DFT results

r²SCAN+rVV10 predicts that Dy₃BeZrS₇ (P6₃) has an E_f of -2.02 eV per atom. PBEsol predicts that GeAsTe₃ (P2₁/m) has a square-wire resistivity ρ (w = 8 nm, T = 300 K) of 73.3 μΩ·cm.